We ran r²SCAN+rVV10 on AuAgI₆ [P1̄, #2] and found that its convex hull distance ΔE_hull is 36 meV per atom, its E_coh per atom is 2.03 eV per atom, its volumetric mass density is 5.48 g/cm^3 and its spin-orbit-corrected formation energy per atom is -0.063 eV per atom.
When Cr₅GaS₈ [Cm, #8] is calculated with r²SCAN shifted to the HSE06 gap, the refractive index n at 6° from [100] (λ = 589 nm) is 3.36, the refractive index (589 nm, nearly ⊥ ab plane) is 3.48 and the index of refraction along b at a wavelength of 589 nm is 3.63.